Computed values

Calculations on CoNb<sub>3</sub>C in #63 with DFT (r2SCAN) yield an electrons per atom (filled shells, Nb 4d) of 4.1, a band centre from the Fermi level (filled shells, Nb 4d) of -2.67 eV, an electrons per atom (filled shells, Co 3d) of 7.7, a band centre from the Fermi level (filled shells, Co 3d) of -2.48 eV, an electrons per atom (filled shells, C 2p) of 3.2 and a band centre from the Fermi level (filled shells, C 2p) of -4.26 eV.
Calculations on AuCoLa<sub>4</sub> in #15 with DFT (r2SCAN) yield an electrons per atom (filled shells, La 5d) of 2.3, a band centre from the Fermi level (filled shells, La 5d) of -1.45 eV, an electrons per atom (filled shells, La 4f) of 0.2, a band centre from the Fermi level (filled shells, La 4f) of -1.46 eV, an electrons per atom (filled shells, Co 3d) of 7.9 and a band centre from the Fermi level (filled shells, Co 3d) of -1.88 eV.
With DFT (r2SCAN), we obtain for Ga<sub>2</sub>Pd<sub>2</sub>La<sub>3</sub> in #57 an electrons per atom (filled shells, La 5d) of 2.1, a band centre from the Fermi level (filled shells, La 5d) of -1.94 eV, an electrons per atom (filled shells, La 4f) of 0.2, a band centre from the Fermi level (filled shells, La 4f) of -1.55 eV, an electrons per atom (filled shells, Pd 4d) of 9.2 and a band centre from the Fermi level (filled shells, Pd 4d) of -3.43 eV.
Calculations on WTi<sub>2</sub>Zr in #123 with DFT (r2SCAN) yield an electrons per atom (filled shells, Zr 4d) of 3.2, a band centre from the Fermi level (filled shells, Zr 4d) of -1.32 eV, an electrons per atom (filled shells, Ti 3d) of 2.9, a band centre from the Fermi level (filled shells, Ti 3d) of -1.40 eV, an electrons per atom (filled shells, W 5d) of 5.2 and a band centre from the Fermi level (filled shells, W 5d) of -1.86 eV.
Calculations on Ga<sub>2</sub>S<sub>3</sub> in #12 with r2SCAN+rVV10 yield an electrons per atom (filled shells, Ga 4s) of 0.9, a band centre from the valence band top (filled shells, Ga 4s) of -8.31 eV, an electrons per atom (filled shells, Ga 4p) of 1.7, an electrons per atom (filled shells, S 3p) of 4.6 and a band centre from the valence band top (filled shells, S 3p) of -3.16 eV.
With DFT (r2SCAN), we obtain for InSr<sub>3</sub>Ba<sub>12</sub> in #123 an electrons per atom (filled shells, Ba 5p) of 6.0, a band centre from the Fermi level (filled shells, Ba 5p) of -14.80 eV, an electrons per atom (filled shells, In 5s) of 1.7, a band centre from the Fermi level (filled shells, In 5s) of -4.84 eV, an electrons per atom (filled shells, In 5p) of 3.6 and a band centre from the Fermi level (filled shells, In 5p) of -0.83 eV.
Calculations on AgRuSc<sub>2</sub> in #225 with DFT (r2SCAN) yield an electrons per atom (filled shells, Sc 3d) of 1.8, a band centre from the Fermi level (filled shells, Sc 3d) of -2.01 eV, an electrons per atom (filled shells, Ru 4d) of 7.6, a band centre from the Fermi level (filled shells, Ru 4d) of -1.94 eV, an electrons per atom (filled shells, Ag 4d) of 9.7 and a band centre from the Fermi level (filled shells, Ag 4d) of -5.71 eV.
Calculations on NiBaSi<sub>2</sub> in #59 with DFT (r2SCAN) yield an electrons per atom (filled shells, Ba 5p) of 5.9, a band centre from the Fermi level (filled shells, Ba 5p) of -13.64 eV, an electrons per atom (filled shells, Ni 3d) of 8.9, a band centre from the Fermi level (filled shells, Ni 3d) of -2.45 eV, an electrons per atom (filled shells, Si 3p) of 3.2 and a band centre from the Fermi level (filled shells, Si 3p) of -3.52 eV.